- 2H-tantalum(IV) sulfide, S-site Cl (Cl_S), 1-in-16 replacement: rVV10 substitution energy -0.66 eV
- Al₇N₂As₅ in Cm, As-site Se (Se_As) (site 3 of 3), 1-in-10 replacement: HSE (remark: doubtful: it includes the strain energy of another functional's geometry) substitution energy -0.19 eV